Q: What does rev-vdW-DF2 give for solid Re(C6H5O)(CO)3 (C6H5O has SMILES [O-]C=C1C=CC=C1) (molecular solid, P21/c, 4 f.u. per primitive cell) (remark: this method missed its lab check on differences between like compounds; probably too high, as the crystal has no thermal expansion or disorder)?
A: The sublimation entropy at 298 K and 1 bar is 221 J/(mol K).

Q: What does rev-vdW-DF2 give for solid Au(C9H18N2)(hmds) (C9H18N2 has SMILES CC(C)N1[C-]=[N+](C(C)C)CC1) (molecular crystal, space group C2/c, 2 formula units per primitive cell) (remark: this method missed its lab check on differences between like compounds; probably too high, as the crystal has no thermal expansion or disorder)?
A: The sublimation entropy at 298 K and 1 bar is 272 J/(mol K).

Q: What does rev-vdW-DF2 give for the sublimation 1/2 Os2(C5Me5)2H4(s) → OsC10H17(g) (molecular solid, P2/c, 2 f.u. per primitive cell) (remark: this method missed its lab check on differences between like compounds; probably too high, as the crystal has no thermal expansion or disorder; a very soft mode may overstate the entropy and pressure)?
A: The sublimation entropy at 298 K and 1 bar is 227 J/(mol K).

Q: What does rev-vdW-DF2 give for solid Fe(C5H4SiMe3)2 (C5H4SiMe3 has SMILES C[Si](C)(C)c1cc[cH-]c1) (molecular solid, P21/c, 2 f.u. per primitive cell) (remark: this method missed its lab check on differences between like compounds; probably too high, as the crystal has no thermal expansion or disorder)?
A: The sublimation entropy at 298 K and 1 bar is 247 J/(mol K).